Simulation summary

crystal & symmetry & system & functional & remark & result \\
\hline
gallium arsenide & F-43m, cubic & ordered alloy formed by replacing 1 out of every 8 Ga atoms with Al, charge-neutral Ga7AlAs8 cell with F-43m symmetry, sheared on the (111) plane in the [11-2] direction, remaining stresses relaxed to zero & r²SCAN & not checked against measurements; another distortion may set in much earlier; earlier instabilities weren't tested & ideal shear strength (first maximum of the true stress) 6.40 GPa; engineering shear strain γ at the ideal shear strength 42 %; change in ideal shear strength relative to the pure host 0.7 % \\
nickel germanide & Pnma, orthorhombic & structure type MnP, b < a < c, shear plane (101), shear direction [010], all other σ_ij = 0 & r²SCAN & this method missed its lab check; the structure may change to another form before the highest stress; the functionals may not fail in the same way & ideal shear strength (first maximum of the true stress) 9.92 GPa; theoretical shear strength normalised by the shear modulus 0.101 \\
Ge3N4 & P63/m & β-Si3N4-type structure, in shear on (01-10) along [0001], other stresses relaxed & HSE06 on r2SCAN geometries & the same calculation in r2SCAN missed its lab check & estimated ideal shear strength (ISS) at the peak strain from r2SCAN 13.5 GPa \\
scandium nitride & Fm-3m, cubic & pure shear stress on the (111) plane in the [11-2] direction & PBEsol & the same calculation in r2SCAN missed its lab check; in r2SCAN an instability sets in before the peak & ideal shear strength (first maximum of the true stress) 43.3 GPa \\
rhodium silicide & P213, cubic & B20 structure, relaxed shear on (001) along [110] & r²SCAN & this method missed its lab check & ideal shear strength (first maximum of the true stress) 15.7 GPa; theoretical shear strength normalised by the shear modulus 0.153 \\
aluminum nitride & P63mc, hexagonal & ordered alloy formed by replacing 1 out of every 4 Al atoms with B, wurtzite-type Al3BN4, charge-neutral Cm cell, B ordered in full (0001) layers, (10-10)[-12-10] shear with the remaining stresses relaxed to zero & HSE06 on r2SCAN geometries & not checked against measurements; the cell distorts with no load, and only one orientation of that was followed; B has broken a bond, so the cell is no longer wurtzite; earlier instabilities weren't tested & estimated ideal shear strength (ISS) at the peak strain from r2SCAN 11.8 GPa \\
Zr & P63/mmc & in shear on (0001) along [1-100], other stresses relaxed & RPBE & the same calculation in r2SCAN missed its lab check & ideal shear strength (first maximum of the true stress) 3.23 GPa \\
BaF2 & Fm-3m & fluorite-type structure, in shear on (001) along [100], other stresses relaxed & HSE06 on r2SCAN geometries & the same calculation in r2SCAN missed its lab check; in r2SCAN an instability sets in before the peak & estimated ideal shear strength (ISS) at the peak strain from r2SCAN 8.32 GPa \\
molybdenum phosphide & P-6m2, hexagonal & structure type WC, shear plane (0001), shear direction [2-1-10], other σ_ij = 0 & PBEsol & the same calculation in r2SCAN missed its lab check; in r2SCAN an instability sets in before the peak & ideal shear strength (first maximum of the true stress) 29.1 GPa \\
indium nitride & P63mc, hexagonal & wurtzite-type, sheared along [2-1-10] on (0001) with the remaining stresses relaxed to zero & RPBE & the same calculation in r2SCAN missed its lab check & ideal shear strength (first maximum of the true stress) 8.67 GPa \\
tungsten disulfide & P63/mmc, hexagonal & 2H, relaxed (pure) shear in the (10-10)[-12-10] system & HSE06 on r2SCAN+rVV10 geometries & the same calculation in r2SCAN+rVV10 missed its lab check; in r2SCAN+rVV10 an instability sets in before the peak & ideal shear strength (estimated at r2SCAN+rVV10's peak strain) 14.0 GPa \\
zinc telluride & F-43m, cubic & pure shear stress on the (111) plane in the [1-10] direction & RPBE & the same calculation in r2SCAN missed its lab check; another distortion may set in much earlier & ideal shear strength (first maximum of the true stress) 3.72 GPa \\